Simulation summary

We ran r2SCAN+rVV10 on the reaction N-H* + HfCl4 → N-HfCl3* + HCl at a full inhibitor layer of HCOOH (bound by HCOOH + NH2* → CHO2* + NH3; 4.3 per nm²), less one molecule per cell, on amorphous Si3N4 with 4.3 NH2 and 4.3 NH per nm² (1.16 nm² cell) (remark: not checked against measurements; its edge-sharing tetrahedra may be unusually reactive; one patch of a glass that a learned potential made; the slab has a lower form) and found that its apparent barrier (transition state vs. separated reactants) is -0.03 eV, its surface reaction barrier starting from the adsorbed state is 1.55 eV, its ΔE_TS = E_TS(with inhibitor) − E_TS(without inhibitor), best site on each surface is 1.26 eV, its ΔE_rxn (separated reactants → adsorbed products) is -0.18 eV and its ΔE, separated reactants → separated products is 0.31 eV.
We ran r2SCAN meta-GGA on an O atom (bonded to 1 Ga and 2 Zn; 3.08 Å from the defect) at an O vacancy (charge +2; the missing O was bonded to 1 In and 2 Ga; nearest metals In at 2.1 Å, Ga at 2.6 Å, Ga at 2.6 Å, In at 3.3 Å and Zn at 3.4 Å) in low-density a-InGaZnO4 (ρ = 5.53 g/cm³) (remark: not checked against measurements; a learned potential made the glass; without the cell's charged background, about 0.2 eV higher per unit of positive charge; with the core hole its sign may differ) and found that its initial-state O 1s core-level binding energy shift relative to the O average in the defect-free film is -0.05 eV and its initial-state chemical shift of the O 1s XPS binding energy from the same atom's defect-free value is 0.06 eV.
We ran ωB97M-V without VV10//ωB97X-D3(BJ) on gaseous triaz (name: the neutral radical of the 1,3-diisopropyltriazenido ligand) (remark: not checked against measurements) and found that its isotropic static electronic polarizability is 16.7 Å³.
When Hf(OiPr)4 adsorbed on α-cristobalite SiO2(101) with 4.9 single silanols per nm² (coverage 0.61 per nm², reacted: HfC12H29O4 (with H from the surface, on O)) is calculated with r2SCAN+rVV10 (remark: this method missed its lab check; counts from the monomer, though the vapour can be largely dimers; other products may be lower), the adsorption energy of the reacted state relative to the gas-phase molecule (negative if exothermic) is -2.35 eV.
We ran HSE06 on r2SCAN geometries on an In atom (bonded to 5 O; 3.49 Å from the defect) at an O vacancy holding one H (charge -1; as H on metal; the missing O was bonded to 1 In, 2 Ga and 1 Zn; nearest metals Zn at 1.8 Å, In at 2.2 Å, Ga at 2.4 Å, Ga at 3.1 Å and Zn at 3.4 Å) in amorphous oxide with a metal composition of In:Ga:Zn = 1:2:1 (remark: such values missed their lab check, which had only other elements; a learned potential made the glass; it may ionize in a larger cell; metals trap two of the electrons, and in HSE06 such forms are almost never as stable as charge +1) and found that its ¹¹⁵In quadrupolar coupling constant C_Q is -286 MHz.
When C2* on Co/Si-terminated CoSi(100) with Si* preadsorbed at 13.7 nm⁻² (1.17 nm² of surface per periodic cell) is calculated with rev-vdW-DF2 (remark: this method missed its lab check on clean surfaces; the surface itself rearranges; the layer rearranges into a higher form than its reference, and a lower one may exist), the formation energy relative to CH4(g) and H2(g) is 4.14 eV and the adsorption energy difference from the bare surface (positive if weaker) is 0.20 eV.
We ran r2SCAN+rVV10 on a free-standing (010) film of 6 cation layers cut from polar orthorhombic (Pca21) HfO2 (polar axis c, with 1 H2O taken up on each face per 26 Å² cell) (remark: not checked against measurements) and found that its ⟨d_M–O⟩ for surface μ_2-O is 1.97 angstrom, its average Bader charge on surface O atoms bonded to 2 cations is -1.22 e, its ⟨d_M–O⟩ for surface μ_4-O is 2.19 angstrom, its average Bader charge on surface O atoms bonded to 4 cations is -1.36 e, its mean OH–cation bond distance for surface OH with 1 cation neighbour is 2.03 angstrom and its mean Bader charge q_B of surface OH ligands bound to 1 metal centre is -0.66 e.
We ran r2SCAN+rVV10 on a Cl atom (bonded to B, and to Ru of the surface; one of 3 alike) of intact adsorbed BCl3 on adsorbate-free Ru(0001) (surface coverage 0.99 nm⁻²) (remark: at best metastable, as a reacted form is lower) and found that its d(Cl–B) is 1.91 angstrom, its interatomic distance of the Cl-Ru bond (adsorbate to substrate) is 2.44 angstrom and its height along the surface normal, measured from the adsorbate-free slab's topmost heavy atom is 2.5 angstrom.
We ran RPBE ΔSCF on r2SCAN+rVV10 geometries on an F atom (in F5Mo; bonded to Mo) of the adsorbed product of the step MoF6 → MoF5* + F* on clean TiN(100) (surface coverage 0.86 nm⁻²) (remark: its lab check passed, but had no case like this; the program warned about the relaxation's electronic state; may be in another magnetic state; the product may have lower forms) and found that its F 1s binding energy (referenced to the Fermi level, calibrated to one measured line) is 683.07 eV.
When HfCl4 adsorbed on a full inhibitor layer of 1,2,4-triazole (bound by triazole → C2H3N3*; 2.7 per nm²) on clean tungsten (110) surface (1.48 nm² slab cell, gas phase at 10 Pa) is calculated with transition-state theory on optB88-vdW//r2SCAN+rVV10 (remark: not checked against measurements; with estimated vibrations), the base-10 logarithm of the equilibrium fractional coverage of the intact adsorbate at 250 °C, without reactions is 0.0.
When an isolated O⁰–Mg⁰ atom pair (pair energy minus the sum of the isolated-atom energies, lowest state found) is calculated with scalar-relativistic PBE0 (remark: not checked against measurements), the energy relative to the separated atoms at R = 0.3 Å is 1021.0 eV, the energy relative to the separated atoms at R = 0.35 Å is 704.7 eV, the energy relative to the separated atoms at R = 0.4 Å is 495.1 eV, the energy relative to the separated atoms at R = 0.45 Å is 354.3 eV, the energy relative to the separated atoms at R = 0.5 Å is 258.3 eV and the energy relative to the separated atoms at R = 0.6 Å is 145.3 eV.
We ran DFT-LDA on wurtzite GaN with 25% Mg and 12.5% Nb on the cation sublattice (stress-free, one Ga30Mg12Nb6N48 SQS, homogeneous ferroelectric reversal along the path through the layered-hexagonal nonpolar reference) (remark: the same calculation in r2SCAN+rVV10 missed its lab check; real films switch at far lower fields) and found that its E_c (intrinsic, max. path slope, forward) is 20.2 MV/cm and its intrinsic coercive field for backward switching, from the steepest slope of the energy path is 19.5 MV/cm.